DFT results

| compound | symmetry | case | method | result |
|---|---|---|---|---|
| H5NI2 | Imm2 | - | PET-MAD-S 1.6+D3(BJ) (machine-learned potential) | lowest ω_opt(Γ) (< 0 if imaginary) 30.43 1/cm |
| RbCuZnSe2 | Cmme | - | PBEsol | G_VRH 9.79 GPa; E_VRH 25.78 GPa; maximum phonon frequency at Γ (simulation cell) 312.9 1/cm; Poisson's ratio νH in the Hill approximation 0.316; longitudinal wave speed cL in a polycrystal 2.714 km/s; speed of sound (shear waves, polycrystal) 1.407 km/s |
| ScGaIn2S6 | Pm | on the lattice of ScGaBi2S6 | PBEsol | εs 12.2 |
| Zr5W | C2/m | - | PET-MAD-S 1.6 (machine-learned potential) | cell volume per atom 22.1 Å³/atom |